- tetragonal Al2GaN3 (I4/mmm): r²SCAN harmonic mean of the directional hole effective masses 0.732 m_0
- moissanite-6H (carborundum), under uniaxial strain of +3% in the [0001] direction, other dimensions fixed: PBE+D3(BJ) effective mass of electrons 0.67 m_0 [measured: unstrained SiC (6H, P63mc): electron mass = 0.61 m_e]
- zinc monoselenide, at 2 gigapascals: GGA-PBE compression modulus 65 GPa [measured: ZnSe (zincblende, F-43m) at ambient pressure: bulk modulus = 60 GPa]
- tetragonal AgAl5MoTi (P4/mmm): GGA-PBEsol average volume per atom 15 Å³/atom